| formula | case | theory | remark | potential jump in a -2 V/nm applied perpendicular field [mV] | potential jump in a -1 V/nm applied perpendicular field [mV] | potential jump in a -0.4 V/nm applied perpendicular field [mV] | potential jump in a 0 V/nm applied perpendicular field [mV] | potential jump in a 0.4 V/nm applied perpendicular field [mV] | potential jump in a 1 V/nm applied perpendicular field [mV] |
|---|---|---|---|---|---|---|---|---|---|
| CuInP2S6-type monolayer of AgBiP2Se6 in its polar form | the polar form is taken with its dipole pointing up, in an applied vertical field D/ε0, positive upward, atoms held fixed, steps are vacuum above minus below, without the applied field's own drop | DFT (PBEsol) | not checked against measurements | -926.8 | -366.9 | -30.9 | 193.0 | 416.9 | 752.8 |